Neutral interstitial I (I(i)) in CsCl-type cesium iodide (32-atom cell) was studied in PBE+D3(BJ), where its maximum spin magnetic moment on a single atom equals 0.370 μ_B.

CdZnCs2Cl3Br3 (P3m1, trigonal) was studied in PET-OMAD-S (machine-learned potential), where its bulk modulus B_0 equals 14 GPa.

Within DFT-PBEsol, a W dopant on a Ta site (W(Ta)) (site 1 of 2) in lanthanum yttrium tantalum oxide (LaYTa2O8) (P2, monoclinic) (1 in 4) is found to have a lattice constant a of 5.189 Å, a unit-cell parameter b of 5.539 Å, a unit-cell parameter c of 5.388 Å, an average distance from the dopant site to its 6 nearest neighbors of 2.009 Å and a change in cell volume per atom of -0.250 %.

Within PET-OMat-S (machine-learned potential), In3Ga2AlP6 (Pm) is found to have a formation energy from the elements of -0.34 eV/atom.

Pt3NiGeSi3 (Pm) was studied in vdW-DF-cx, where its density of states within about 0.4 eV of the Fermi energy equals 0.295 states/eV per atom.

Within DFT-PBEsol, In4B2AsP5 (Cm, monoclinic) is found to have a formation energy from the elements of -0.07 eV/atom.

AlBN2(11-20) surface (P3m1, trigonal) (8.6 Å film) was studied in PBEsol+D3(BJ), where its computed direct gap E_g,dir equals 2.724 eV.

Within HSE06@PBE, a (10-10) film of MgTe (magnesium telluride) (about 12 Å thick, with Se for the outermost Te) is found to have a computed bandgap of 3.13 eV.

Within DFT-PBEsol, Cu3Au-type Ir3V(111) surface (4.4 Å film) is found to have an average distance from each atom to its closest neighbor of 2.491 Å, a slab thickness between the outermost nuclei of 2.056 Å and a smallest interatomic separation of 2.491 Å.

CoAgAl2 (P4/mmm) was studied in DFT-PBEsol, where its lattice constant a equals 2.855 Å, its unit-cell parameter c equals 6.684 Å, its mass per unit volume equals 6.731 g/cc, its average distance from each atom to its closest neighbor equals 2.540 Å and its smallest interatomic separation equals 2.451 Å.

LiBGeO4 (I-4, tetragonal) was studied in GLLB-SC, where its computed direct gap E_g,dir equals 7.770 eV.

Within hybrid DFT (HSE06), HgCdSSe(11-20) surface (R3m, rhombohedral) (8.6 Å film) is found to have a computed bandgap of 1.82 eV.